First-principles data

At the r2SCAN+rVV10 level, the etch step H(g) → H (on its neighbour Si), with none of the surface's bonds parted (the first reaction of H• near the Si-Si back bond of (*Si)3SiCl) on Si(111) terminated with one Cl per outermost Si atom (1.15 nm² surface cell) shows a length of the new Si-H bond in the product of 1.58 Å.